Simulation summary

Formula	Case	Method	Remark	Result
V_O+2F near the interface of a-SiO2 on a-InGaZnO4 (model 2)	at a depth of 1.2 Å in amorphous InGaZnO4 from interface 1	HISS	one site in one model; the defect moves or rebonds away from this site; a nearby site is lower; a lower structure may be missing; not checked against measurements	ΔE_pass relative to F2 molecules, EF at mid-gap of a-InGaZnO4 (negative = exothermic) -4.98 eV; passivation reaction energy ΔE (reactants 2 HF, product H2, negative if exothermic), EF at amorphous InGaZnO4 midgap 1.10 eV
carbon dangling bond (three silicon neighbors) with added fluorine near the interface between SiO2 and the polar faces of 4H-SiC	0.9 Å from the SiO2/4H-SiC(000-1) C-face interface (interface 2), on the 4H-SiC side	HISS	one site in one model; the site was built around H, so may be tight; a lower structure may be missing; not checked against measurements	ΔE_rxn of passivation by atom exchange with molecular F2 (< 0 if exothermic, mid-gap Fermi level in 4H-SiC) -2.70 eV; passivation reaction energy (negative if exothermic) from HF, releasing 1/2 H2 (Fermi level at mid-gap of 4H-SiC) 0.34 eV
regular Si-Si bond with added 2 F near the interface of nitrided SiO2 on Si(001)	distance from interface 1 into the Si: 1.2 Å	HISS	one site in one model; not checked against measurements	ΔE_pass (molecular F2 reference, EF at Si midgap, negative if exothermic) -8.18 eV; passivation reaction energy (negative if exothermic) from 2 HF, releasing H2 (Fermi level at mid-gap of Si) -2.10 eV
V_O with added F near the a-Al2O3/a-InGaZnO4 interface	at a depth of 6.4 Å in amorphous InGaZnO4 from interface 1	HSE06 hybrid DFT	one site in one model; the defect moves or rebonds away from this site; a lower structure may be missing; not checked against measurements	ΔE_pass relative to F2 molecules, EF at mid-gap of a-InGaZnO4 (negative = exothermic) -2.02 eV; ΔE_pass for HF → passivated defect + 1/2 H2, EF at midgap of a-InGaZnO4 (negative = exothermic) 0.88 eV
V_O with added F near the a-Al2O3/a-InGaZn4O7 interface	at a depth of 0.2 Å in amorphous Al2O3 from interface 1	HISS	one site in one model; a nearby site is lower; a lower state of another sort isn't counted; a lower structure may be missing; not checked against measurements	ΔE_pass relative to F2 molecules, EF at mid-gap of a-InGaZn4O7 (negative = exothermic) -4.03 eV; ΔE_pass for HF → passivated defect + 1/2 H2, EF at midgap of a-InGaZn4O7 (negative = exothermic) -0.99 eV